Simulation summary

clean TiN(100) surface, surface Ti atom (bonded to 5 N, and to 2 C of the adsorbate; 0.4 Å above the adsorbate-free surface's top heavy atom) beside intact adsorbed 3-hexyne, coverage = 0.86/nm2
functional: RPBE ΔSCF on r2SCAN+rVV10 geometries
remark: its lab check passed, but had no case like this; its calibration, in a metal, may not carry over; a bond of the surface opens
core-level Ti 2p3/2 binding energy (from the Fermi level, calibrated to one measured line): 454.76 eV